Formula; Symmetry; Case; Method; Remark; Result
5-layer stack of WS2 in AbA BcB CbC BcB CbC stacking; -; sites labeled bottom to top, uppercase for anions and lowercase for cations; LDA; not checked against measurements; "E_VBM − E_vac (top side) -5.299 eV; E_CBM w.r.t. the vacuum above the top surface -4.360 eV"
gaseous MoF(NH2)⁺; -; quartet, cation of: amidofluoromolybdenum; ωB97M-V//ωB97X-D3(BJ); the doublet is spin-contaminated, so the true gap may differ much; electronic energy difference E(doublet) − E(quartet) 0.52 eV
hafnium arsenide Hf3As2; Pnma; crystal structure from r²SCAN, cell edges b, c, a in order of increasing length; PBEsol; -; "ρ₀λ product along a (constant mean free path approximation) 34.2 ×10⁻¹⁶ Ω m²; ρ₀λ product along b (constant mean free path approximation) 33.0 ×10⁻¹⁶ Ω m²; resistivity–mean free path product for transport along c, constant-λ approximation 26.4 ×10⁻¹⁶ Ω m²; resistivity × mean free path (constant MFP, based on direction-averaged conductivity) 30.8 ×10⁻¹⁶ Ω m²"
Ga2O3 in the amorphous state; -; "Ga atom (bonded to 6 O; 2.55 Å from the defect) at interstitial H (charge -1; as a hydroxyl; nearest metals Ga at 2.3 Å, Ga at 2.5 Å, Ga at 2.6 Å, Ga at 2.9 Å and Ga at 3.2 Å)"; HSE06 on r²SCAN geometries; "such values missed their lab check; a learned potential made the glass; metals trap two of the electrons, and in HSE06 such forms are almost never as stable as charge +1; includes a lasting rearrangement of the glass"; C_Q(⁷¹Ga) -9.8 MHz
amorphous In-Ga-Zn oxide (In:Ga:Zn = 1:4:1); -; "Ga atom (bonded to 4 O; 3.56 Å from the defect) at interstitial H (charge -1; as a hydroxyl; nearest metals Ga at 2.4 Å, Ga at 2.4 Å, Ga at 2.5 Å, In at 2.7 Å and In at 2.9 Å)"; LAK on r²SCAN geometries; "such values missed their lab check; a learned potential made the glass; metals trap two of the electrons, and in HSE06 such forms are almost never as stable as charge +1; includes a lasting rearrangement of the glass"; C_Q(⁷¹Ga) 22.4 MHz
amorphous mixed oxide of indium, gallium and zinc in the atomic proportions 1:2:1; -; O atom (neighbours Ga at 1.86 Å (which has 4 O), In at 2.16 Å (6 O), In at 2.17 Å (6 O)), quenched sample no. 3, free of defects, convolved with a 1 eV broadening function, energies calibrated on the observed peak of ZnO; r²SCAN with half a core hole; "such values missed their lab check; a learned potential made the glass"; "O K-edge absorption onset at a cross section of 0.25 Mb 532.01 eV; O K-edge XAS intensity-weighted average energy (IWAE, 528–548 eV) 538.77 eV; oxygen K-edge absorption peak energy (1st of 2 peaks) 534.9 eV; energy of the 2nd of 2 peaks in the O K-edge XANES 539.4 eV"
monoclinic (P21/c) ZrO2 with Dy on 6.25% of the cation sites and compensating vacancies on 1.56% of the O sites; -; stress-free, one quasi-random Zr30Dy2O63 cell; HSE06; not checked against measurements; ⟨ε∞⟩ 4.44
single Si vacancy at the Si-terminated (10-10) surface of C40 TaSi2; -; surface atoms repositioned to the most stable arrangement identified in the cell of the ideal termination; PBEsol; "the same calculation in r2SCAN missed its lab check on pure metals' adatoms; a lower form of the defect may exist; this form of the face wouldn't be stable in equilibrium"; "hopping barrier along [010] 1.14 eV; barrier height for migration crosswise to [010] 2.25 eV"
Ni-Al compound NiAl; Pm-3m; O_Ni–O_Ni pair (both O atoms off-center), CsCl structure, supercell of 108 sites, pair distance 2.36 Å vs 2.86 Å between their ideal sites, 2 shared host neighbours, one O with 4 Al neighbours, the second with 4 Al and 1 Ni; r²SCAN; "not checked against measurements; may include binding to the vacancy beside O; the interaction reaches far, so further shells and periodic images may matter"; binding energy (positive for attraction) 0.827 eV
gas-phase dissociative electron attachment e⁻ + RuCp(CO) → Ru(CO) + Cp⁻; -; -; B2GP-PLYP-D3(BJ)//ωB97X-D3(BJ); not checked against measurements; Eth (thermochemical, 0 K) 1.90 eV
amorphous HfO2 surface with an OH density of 6.7 nm⁻²; -; "reaction O-H* + Hf(MeCp)2Me(OMe) → O-Hf(MeCp)2(OMe)* + CH4 (Hf(MeCp)2Me(OMe) = methoxo(methyl)bis(methylcyclopentadienyl)hafnium) at a full inhibitor layer of acetylacetone (enol) (bound by Hacac + OH* → C5H7O2* + H2O; 3.3 per nm²), less one molecule per cell,, 1.19 nm² surface unit cell, gas-phase pressure of 10 Pa"; transition-state theory on r²SCAN+rVV10; "not checked against measurements; an unconfirmed saddle; one patch of a glass that a learned potential made; with estimated vibrations"; "Arrhenius activation energy for reaction from the adsorbed state (250 °C) 1.91 eV; log10 A (s⁻¹), reaction from the adsorbed state, 250 °C 10.1; lg(k/s⁻¹) for the reaction starting from the adsorbed state, 250 °C -8.3; log10 of the backward rate constant (s⁻¹) at 250 °C -7.4; log10 γ (γ = reaction probability per collision) at 250 °C -19.9"
gas-phase dissociative ionization e⁻ + ZnEt(nBu) → Zn(nBu)⁺ + C2H5 + 2 e⁻; -; -; PBE0-D3(BJ)//ωB97X-D3(BJ); not checked against measurements; Eth (thermochemical, 0 K) 9.44 eV